Calculated properties

Q: What does r2SCAN meta-GGA give for the Mo/MoO$_{2}$/Mo via interface, bcc (110) on both sides, with ≈7 Å of melt-quenched MoO$_{2}$ (the lowest in energy of 3 small samples, listed from the bottom up, close-packed rows parallel) (remark: this method missed its lab check; a learned potential made the glass; the film has reacted with the leads)?
A: The rigid work of separation (at the weakest rigid cut) is 2.06 J/m², the relaxed work of separation (at the weakest rigid cut) is 1.08 J/m², the rigid work of separation (between the lower Mo and the MoO2) is 5.60 J/m² and the rigid work of separation (between the MoO2 and the upper Mo) is 6.31 J/m².